## AgGaSe2O8 [C2/m], +1.2% axial strain in the [001] direction
HSE results
m_e*: 0.42 m_0

## C2H4Sb4 [Cc]
r²SCAN+rVV10 results
remark: doubtful
hole effective mass (harmonic mean over directions): 0.775 m_0

## In3Ga2As5 [C2], +2.4% biaxial strain in the (100) plane, other dimensions held
r²SCAN results
strain energy: 12.58 meV/atom
mean biaxial stress (tension positive): 3.079 GPa

## MnFeCo2Ni4 [Pmm2]
r²SCAN results
volume per atom: 11.1 Å³/atom

## Nb2MoO6 [P-31m], P-31m-type order, 67% pairs of dissimilar atoms
optB88-vdW results
DOS within ~0.4 eV of E_F: 0.699 states/eV per atom

## AlZn2SbO6 [R3], same cell size and shape as ScZn2SbO6
TASK results
theoretical band gap: 2.81 eV

## V4MnIr5 [P4/mmm]
MACE-MPA-0 (machine-learned potential) results
bulk modulus B_0: 230 GPa

## C14H10N4O4 [P-1], under an applied pressure of 1 GPa
DD-r²SCANH results
theoretical minimum direct band gap: 6.288 eV

## Mn3MoO6 [R-3]
HSE results
remark: doubtful: the result may have an error that comes from the set-up or the analysis
589 nm reflectivity: 44.68 %
index of refraction n for 589 nm light: 2.449
k (589 nm): 2.411

## IrAlCoCu [P3m1]
DFT-LDA results
DOS within ~0.2 eV of E_F: 0.929 states/eV per atom
mean carrier speed at the Fermi energy: 2.182 10⁵ m/s
electron spin polarization in an energy window around E_F: 18.70 %
largest atomic spin magnetic moment: 0.548 μB

## Fe5Al3 [Immm]
GGA-PBEsol results
heat of formation: -0.28 eV/atom

## Pt4NiCu5 [P4/mmm]
EAM (force field) results
remark: doubtful: it relaxed to a cell whose proportions differ from the given one's by over 8%; without LO-TO splitting
highest Γ-point phonon frequency: 272 cm⁻¹

## SrMoF6 [C2/m]
GGA-PBEsol results
magnetic moment: 0.25 μB/atom

## KAg2PCl6 [R3]
GGA-PBEsol results
density ρ: 3.069 g/cm^3
mean nearest-neighbour distance: 2.430 Å
lattice parameter a: 6.860 Å
cell length c: 19.86 Å
mean bond length between the P site and its 6 nearest neighbours: 2.477 Å

## InGa3SbAs3 [P3m1]
PET-OMat-S (machine-learned potential) results
C44: 23.12 GPa
VRH Poisson's ratio: 0.265
Vickers hardness (empirical model): 4.265 GPa
polycrystalline longitudinal elastic wave velocity v_l: 4.127 km s⁻¹
transverse acoustic velocity v_T in polycrystalline form: 2.334 km s⁻¹
elastic-constant Debye temperature T_D: 258.1 K

## La4NiPt3Sn2 [Cm], -1% isotropic strain within the (010) plane
GGA-PBEsol results
volume per atom: 23.6 Å³/atom